When beta′-CuZn is calculated with LDA, the DOS near E_F (about ±0.2 eV) is 0.237 states/eV per atom and the average v_F is 13.74 10⁵ m/s.

When ordered Ga₀.₅Al₀.₅N (space group R-3m) is calculated with PBE (remark: doubtful: it includes the strain energy of another functional's geometry), the formation energy is -0.55 eV atom⁻¹.

When B2 ZrRu (space group Pm-3m) is calculated with PBE (remark: doubtful), the average v_F is 5.991 10⁵ m/s.

We ran LDA on Cd2TeSe (space group Cm) and found that its enthalpy of mixing ΔH_mix from the P63mc end members CdSe and CdTe is 14.35 meV atom⁻¹.

We ran PET-OMAD-S (machine-learned potential) on La2BiSb (space group P4/mmm) and found that its maximum zone-centre phonon frequency ω_max of the modelled cell is 101.6 cm^-1 and its enthalpy of mixing ΔH_mix from the Fm-3m end members LaSb and LaBi is -2.792 meV atom⁻¹.

When 3C-SiC (space group F-43m) (-2.4% biaxial strain in the (001) plane) is calculated with LDA, the total energy per atom referenced to zero strain is 17.06 meV atom⁻¹ and the avg. in-plane stress (+ = tension) is -11.64 GPa.

When rock-salt BaS (space group Fm-3m) (+1% biaxial strain in the (001) plane, other dimensions held) is calculated with r2SCAN+D3(BJ) (remark: doubtful), the m_e* is 0.43 m_0.

When BeHgS2 (space group P3m1) is calculated with LDA, the m_e* is 0.14 m_0.